DFT results

Q: What does r2SCAN give for Li2CdSn (space group F-43m)?
A: The states at Fermi level with spin-orbit coupling is 0.05 per eV per atom.

Task: estimate the r2SCAN result for Pt5Ge (space group P-1).
Answer: states at Fermi level with spin-orbit coupling 0.73 per eV per atom

Q: What does r²SCAN+rVV10 give for PuTh3Cs4S8 (space group R-3m)?
A: The states at Fermi level with spin-orbit coupling is 0.47 per eV per atom.

Q: What does r2SCAN give for In9Pt4Sc11 (space group Cmmm)?
A: The states at Fermi level with spin-orbit coupling is 0.41 per eV per atom.

Q: What does r2SCAN give for Ga3IrZr2 (space group Cm)?
A: The states at Fermi level with spin-orbit coupling is 0.53 per eV per atom.

Task: estimate the r2SCAN result for Al3PtHf2 (space group R-3m).
Answer: states at Fermi level with spin-orbit coupling 0.46 per eV per atom and cohesive energy with spin-orbit coupling 5.48 eV/atom

Q: What does r2SCAN give for Na9Sn4 (space group P63/mmc)?
A: The states at Fermi level with spin-orbit coupling is 0.30 per eV per atom.

Task: estimate the r2SCAN result for ZnAu2La5 (space group I4/mcm).
Answer: states at Fermi level with spin-orbit coupling 0.96 per eV per atom